DFT results

crystal, space group, theory, result, experiment
NbSn, Cmcm, r2SCAN, states at Fermi level with spin-orbit coupling 0.47 per eV per atom, -
SnTeSe, C2/m, r2SCAN+rVV10 shifted to the HSE06 gap, calculated onset above band gap 0.39 eV; onset of direct absorption at 10 per μm 1.42 eV; direct absorption at 589 nm 36 per μm; efficiency of an ideal solar cell 0.5 μm thick by direct absorption 5.0 %, -
Ca2Fe2O5, Ima2, r2SCAN, Neel temperature 712 K; mean field temperature 1040 K; Curie Weiss temperature -1020 K; magnon bandwidth 126 meV; fastest magnon speed 40 km/s; slowest magnon speed 33 km/s, "Ca2Fe2O5 (Pnma): Curie-Weiss temperature -615 K; Ca2Fe2O5 (orthorhombic, Pnma): Néel temperature 720 K"
AuGe3Te4, Amm2, r2SCAN+rVV10, interband ε2 (0.5 eV) 38; interband ε2 (0.75 eV) 82; interband ε2 (1 eV) 98; interband ε2 (1.25 eV) 68; interband ε2 (1.5 eV) 54; interband ε2 (2 eV) 35, -